## ZrO2:Ge,Ti (3.12 and 3.12 cat%, respectively) in the monoclinic P21/c phase, 0 GPa, Zr30GeTiO64 quasirandom supercell, single configuration
r²SCAN+rVV10 results
remark: not checked against measurements
bulk modulus (Voigt–Reuss–Hill average): 176 GPa
modulus of rigidity (Hill average): 84 GPa

## charge-compensated Co-doped tetragonal ZrO2 (P42/nmc) with Co on 6.25% of cation sites and vacancies on 3.12% of O sites, 0 GPa, Zr30Co2O62 quasirandom supercell, single configuration
r²SCAN+rVV10 results
remark: not checked against measurements
bulk modulus (Voigt–Reuss–Hill average): 167 GPa
modulus of rigidity (Hill average): 60 GPa